crystal  system  method  remark  length of the longest I-Si bond within the adsorbed species [Å]  length of the longest Si-H bond within the adsorbed species [Å]
SiH<sub>2</sub>I<sub>2</sub>* on NbSi<sub>2</sub>(10-12) (Si-terminated) with 5.2 I per nm² pre-adsorbed  lateral cell area: 1.53 nm²  rev-vdW-DF2  the surface itself rearranges  2.48  1.49